First-principles data

[GGA-PBEsol] CsCl-type InLa (space group Pm-3m): K0 = 54 GPa
[GGA-PBEsol] Hg4Be3Se2Te5 (space group R3m, rhombohedral): K0 = 49 GPa
[SOGGA11] PbSn3Se3S (space group Amm2, orthorhombic): K0 = 64 GPa
[GGA-PBEsol] Ti5Cr (space group Cmmm): K0 = 129 GPa
[PET-MAD-S 1.6 (machine-learned potential)] Ag2ZnSiSe4 (space group I-4, tetragonal): K0 = 54 GPa
[GGA-PBEsol] BaMgAg2Si (space group I-4m2, tetragonal): K0 = 56 GPa
[HSE03] Ca3AlO (space group Pm-3m): K0 = 53 GPa
[HSE03] YIr (space group P6_3/mmc, hexagonal) (remark: doubtful: it relaxed to a cell whose proportions differ from the given one's by over 8%): K0 = 113 GPa